Simulation summary

compound & case & theory & remark & result \\
\hline
4-atom Ti cluster on bare Ta-terminated θ-TaN(0001) & no chemical reaction with the support & r2SCAN+rVV10 & this method missed its lab check; the program warned about an electronic state; the slab's magnetism may be an artefact & energy of the heaped or upright form less the flat-lying form 2.77 eV \\
ABC-type thermal ALD of Mo on Mo(110) (A = MoOCl₄, B = NH₃, C = H₂) & doses: 10 Pa for 2 s then 100 Pa for 10 s then 100 Pa for 10 s, with 5 s purges & a mean-field microkinetic model on rev-vdW-DF2 (worse than guessing on published processes) & this model missed its lab check; saturation is unsure, as dense layers rebuild the surface; no growth of Mo, with solid MoO2 favoured; that may be false, as this functional puts deposition too far uphill & net Mo deposition per ALD cycle at 200 °C 0.00 atoms/nm²; net Mo deposition per ALD cycle at 300 °C 0.00 atoms/nm²; net Mo deposition per ALD cycle at 400 °C 0.00 atoms/nm² \\
gaseous AlH2(OMe) & name: dihydrido(methoxo)aluminium & ωB97M-V//ωB97X-D3(BJ) & not checked against measurements & IE_v 10.58 eV; IE_ad 9.79 eV; adiabatic electron affinity 0.01 eV; vertical electron detachment energy of the anion 0.76 eV \\
C14 Laves phase KNa₂ & crystal structure from r2SCAN & PBEsol + Boltzmann transport with a constant relaxation time & the same calculation in r2SCAN missed its lab check on Hall coefficients for a constant mean free path; a lower, magnetic state may exist & ordinary R_H at 295 K (H ∥ a, low-field limit, negative if electron-like) -4.05 ×10⁻¹⁰ m³/C; low-field ordinary Hall coefficient R_H at 295 K for B ∥ c -2.81 ×10⁻¹⁰ m³/C; 295 K ordinary Hall coeff. (low field, avg. over directions, − for electrons, + for holes) -3.64 ×10⁻¹⁰ m³/C \\
zinc blende ZnO doped with 8.33% Cd on the cation sites & zero external stress, random alloy modelled by one Zn₄₄Cd₄O₄₈ SQS & HSE06 on r2SCAN+rVV10 geometries & this method missed its lab check & computed bandgap (counting any defect levels) 2.23 eV \\
amorphous In-Ga-Zn-O (In:Ga:Zn = 10:1:1) & O atom (of those within 4 Å) whose 1s level changes most at an O vacancy holding two H (charge 0) & r2SCAN meta-GGA & such values missed their lab check; a learned potential made the glass & unsigned ¹⁷O QCC (C_Q), avg. of 4 sites 3.51 MHz; smallest magnitude of C_Q = e²qQ/h for ¹⁷O among 4 sites 1.94 MHz; maximum magnitude of the ¹⁷O quadrupolar coupling constant C_Q over 4 sites 6.25 MHz; SD (1σ) of abs(C_Q) for ¹⁷O over 4 sites 2.03 MHz \\
AlN(0001), with NH2 on three in four of the top Al atoms and NH3 on the rest & inhibitor layer of butylphosphonic acid (bound by BuPO3H2 → PC4H10O3* + H*), 1.00 nm² cell, 1.0 molecules per nm² & r2SCAN+rVV10 & the polar slab has an unscreened field; this layer may not form & average total Bader charge of the largest chemisorbed fragment of a molecule -0.83 e; change in cell dipole moment relative to the uninhibited surface, positive with the positive end outward -0.39 e Å \\
gaseous PMe2(OtBu)⁺ & doublet, cation of: (tert-butoxy)dimethylphosphine & ωB97X-D3(BJ) & - & Hirshfeld charge q(P) 0.49 e; Hirshfeld fragment charge per coordinated methyl group 0.16 e; Hirshfeld charge of the tert-butoxy group 0.20 e; net Hirshfeld spin population at the P site 0.63; Hirshfeld spin population on each methyl ligand 0.09; Hirshfeld spin density on the OtBu ligand 0.17 \\
amorphous SiO2 with 4.1 OH per nm² & reaction OH* + imidazole → N2C3H3* + H2O, 1.45 nm² cell, gas at 10 Pa & transition-state theory on rev-vdW-DF2//r2SCAN+rVV10 & this method missed its lab check on sticking probabilities; one patch of a glass that a learned potential made; the reference surface relaxed to a lower form; the slab has a lower form & log10 of the rate constant of the reverse reaction in s⁻¹ at 250 °C 9.4; log10 of the fraction of impinging molecules that react at 250 °C -12.9 \\
ZB gallium arsenide & Cᵢ defect, charge 0, spin 1, about Cs symmetry, nucleus: As with 4 Ga at 2.42 to 2.46 Å, 4.92 Å from the atom with the most spin, mean of 2 alike & r2SCAN on HSE06 geometries & the isotropic part lacks core polarization; in a test radical the isotropic part was over 25% off the all-electron value & A_iso(⁷⁵As) 34.7 MHz; ⁷⁵As dipolar hyperfine coupling A_dip (A∥ = A_iso + 2A_dip) 5.34 MHz \\
amorphous In-Ga-Zn-O (In:Ga:Zn = 2:2:1) & In atom (bonded to 5 O; to 6 O without the defect; 2.55 Å from the defect) at interstitial H (charge -1; as a hydroxyl; nearest metals Ga at 2.4 Å, In at 2.6 Å, In at 2.6 Å, In at 2.6 Å and In at 2.9 Å) & LAK on r2SCAN geometries & such values missed their lab check, which had only other elements; a learned potential made the glass; it may ionize in a larger cell; metals trap two of the electrons, and in HSE06 such forms are almost never as stable as charge +1 & ¹¹⁵In NQCC (C_Q) 139 MHz \\
beta-silicon nitride & P_Si defect & r2SCAN with HSE06 band edges & an unsure finite-size correction; the host's gap may be too narrow; this method missed its lab check & (-3/-1) transition level above the valence band 5.04 eV; (-3/-1) transition level below the conduction band 0.73 eV \\